{"compound": "C replacing O, plus added H, near the interface of an amorphous HfO2 layer on amorphous In2O3", "system": "2.3 Å into the amorphous In2O3 from interface 1", "method": "HISS", "remark": "one site in one model; one charge is only metastable; a nearby site is lower; a lower state of another sort isn't counted; includes a wider rearrangement of the stack; an unsure charge correction; the same calculation in HSE06 missed its lab check", "trap energy ET − EV for the +5/+4 transition, with respect to the a-In2O3 valence band [eV]": 4.79}